Simulation summary

formula, symmetry, system, functional, remark, result
bare Ta(110), -, "etch step CH3F(g) → CH3 (on 3 Ta) + F (on 3 Ta) (CH3F breaking its C-F bond), 1.23 nm² cell", rev-vdW-DF2//r2SCAN+rVV10, not checked against measurements, "pre-reaction adsorption energy, negative for a bound state -0.31 eV; E(product) − E(separated reactants) -3.30 eV"
alpha-Al2O3, -, "F on the O site complexed with La on the Al site, charge 0, spin 1/2, about C1 symmetry, nucleus: La with 9 O at 2.15 to 3.05 Å and 1 F at 2.22 Å, part of the defect, 3.09 Å from the atom with the most spin", DD-PBE0 on HSE06 geometries, this charge is never the stable one, atomic spin population (Voronoi partitioning) 0.188 electrons
beta-N4Si3, -, "C on the Si site, total magnetic moment 1 μB for q = -3 and 0 μB for q = -4", HSE06, "one charge is never the lowest (negative U); it has rearranged away from the named sites; the same atoms are lower as another defect; an unsure charge correction; such barriers missed their lab check, and real ones can be far lower", "electron capture barrier Eb (classical, CCD, initial charge state q = -3) 0.63 eV; Marcus barrier for conduction-band electron capture by the -3 charge state 0.31 eV; Marcus barrier for valence-band hole capture by the -4 charge state 1.47 eV"
reaction Ti(CH3CH(CH3)O)4* + H* → Ti(CH3CH(CH3)O)3* + CH3CH(CH3)OH* on Si-terminated C54-TiSi2(111), -, -, harmonic transition-state theory on optB88-vdW//rev-vdW-DF2, "the same calculation in rev-vdW-DF2 missed its lab check on barriers; the saddle is only one stage's, and another may be higher; DFT didn't follow the whole path", "log₁₀(k1/s⁻¹), forward step, per site with θ = 1 for each adsorbed reactant, T = 200 °C -5.8; log₁₀(k1/s⁻¹), forward step, per site with θ = 1 for each adsorbed reactant, T = 300 °C -2.5; log₁₀(k1/s⁻¹), forward step, per site with θ = 1 for each adsorbed reactant, T = 400 °C -0.1"
monoclinic HfO2, P21/c, "S on the O site complexed with Y on the Hf site, net charge -1, at the O lattice position having 3 Hf atoms 2.04 to 2.14 Å away", r²SCAN, such values missed their lab check, "initial-state ΔBE(O 1s) vs. defect-free crystal (single atom at r = 2.2 Å from defect center) -0.46 eV; initial-state O 1s core-level shift (CLS) in binding energy vs. pristine bulk, mean over 2 atoms 2.3 Å from the defect centre -0.44 eV; initial-state ΔBE(O 1s) vs. defect-free crystal (single atom at r = 2.7 Å from defect center) -0.52 eV; initial-state ΔBE(O 1s) vs. defect-free crystal (single atom at r = 3.0 Å from defect center) -0.37 eV; initial-state O 1s core-level shift (CLS) in binding energy vs. pristine bulk, mean over 2 atoms 3.4 Å from the defect centre -0.41 eV; initial-state O 1s core-level shift (CLS) in binding energy vs. pristine bulk, mean over 2 atoms 3.5 Å from the defect centre -0.30 eV"
diamond cubic Si, Fd-3m, "Zn on Si's site next to Zn on Si's site, in its lowest form at each charge", DD-r2SCAN, -, (-/2-) defect level above the top of the valence band 0.58 eV; linear pressure coefficient of ε(-1/-2) − E_VBM 3 meV/GPa; rate of change with pressure of EC − ET for the (-1/-2) level -20 meV/GPa
β-Ga2O3(010) covered by 5.8 terminal OH and 5.8 bridging OH groups per nm², -, "etch step *Ga + *OH + HF(g) + H2O(g) → *Ga-F + H2O(g) + H2O(g) (HF turning OH into H2O, with H2O as the proton's relay), 1.37 nm² surface cell", r2SCAN+rVV10, not checked against measurements; a better way to the gas may need less, E(both gaseous products desorbed) − E(both adsorbed) 2.11 eV
amorphous SiO2 with an OH coverage of 4.1 nm⁻², -, "etch step (*O)2SiF2 + HF(g) + NH3(g) → (*O)SiF3 + *OH + NH3(g) (HF breaking the Si-O back bond, with NH3 as the proton's relay), Si site, starting bonds (Å): F 1.58, F 1.58, O 1.59, O 1.61, cell 1.45 nm²", RPBE//r2SCAN+rVV10, "r2SCAN+rVV10 missed its lab check on barriers; a barrierless path may exist; a higher saddle may lie on the way; one patch of a glass that a learned potential made; one site of one small amorphous model; the reference surface relaxed to a lower form; the saddle covers only a later part of the step; the surface is metastable, as it has a lower form", intrinsic barrier from the adsorbed state 0.58 eV; TS energy relative to separated reactants -0.40 eV
additional O atom in a-Ru50Zr50, -, "one supercell, lowest-energy site, Zr at 2.08, 2.08, 2.15, 2.40 and 2.47 Å", r²SCAN, a learned potential made the glass, Bader charge on O -1.43 e; est. partial vol. of O 6.1 Å3; greatest distance moved by a host atom (one of the ruthenium atoms) 0.57 Å
α-GaN, -, "Cd on the Ga site complexed with a Be interstitial defect, charge state +1, C1 symmetry, close to Cs", RPBE at r2SCAN's lattice, -, d_min(Be–N) at the defect 1.614 Å
adsorbate-free Mo(110) surface, -, "ordered monolayer of the carboxylic acid C8H8O2 (R-COOH → RCOO* + ½ H2, R = benzyl), grafting density 4.09 molecules/nm², 2 per simulation cell", rev-vdW-DF2, "this kind of calculation missed its lab check; a carboxylate has bent over, and binds through its carbon too", "d_SAM (top uncoated-surface atom to top adsorbate atom, excl. H) 7.0 Å"
an extra Br atom in amorphous Ti42Si8N50, -, "mean over cells, at the most stable site", r²SCAN, "a most stable site has a host atom moved to another place, and a lower one may have been missed; a learned potential made the glass", r_min from Br to the host 2.51 Å; coordination number of Br 5.3
AlN(10-10) with NH2 and H coadsorbed one per site on all first-layer Al and N atoms respectively, -, "band of the Al-N stretch of NH2 bonded to Al (one mode per cell) at the reacting site after the step N-H* + Hf(NEtMe)4 → N-Hf(NEtMe)3* + HNEtMe, cell area 0.9 nm²", rev-vdW-DF2, the product may have lower forms, mean bond distance of the stretching bonds 1.839 Å
individual Bi adatom at the Ir(111) B-step with triangular microfacets, -, -, r2SCAN+rVV10, -, distance to the nearest Ir atom at the step's foot 2.85 Å; q_Bader at the step foot 0.58 e; absolute value of the Hirshfeld magnetic moment at the step's foot 0.00 μ_B
hexagonal La2O3, P-3m1, "Ge on the La site complexed with Y on the La site, energetically preferred configuration in each charge state", HSE06, not checked against measurements, "minimum principal component of the elastic dipole tensor, charge state +1, Fermi level at the valence band maximum (positive for expansion) -15.2 eV; elastic dipole P_mid (intermediate eigenvalue, positive for outward expansion of the crystal), charge +1, EF = VBM -12.7 eV; largest elastic dipole eigenvalue at charge +1, Fermi energy at the valence-band maximum (positive if the lattice expands) 3.4 eV"
"hydroxylated anatase TiO2(001), with 4.7 terminal OH per nm²", -, "reaction O-Ti(OEt)3* + H2O → O-Ti(OH)(OEt)2* + EtOH (co-reactant's ligand exchange; following O-H* + Ti(OEt)4 → O-Ti(OEt)3* + EtOH; the grafted Ti is bonded to one O and one OH of the surface), 1.28 nm² cell", ωB97M-V//r2SCAN+rVV10, not checked against measurements, "adsorption energy prior to reaction, negative for binding -0.55 eV; reaction energy from separated reactants to separated products 0.25 eV; reaction energy to the adsorbed product state, referenced to the separated reactants, before desorption -0.49 eV; energy cost of desorbing the gaseous product from the surface 0.74 eV"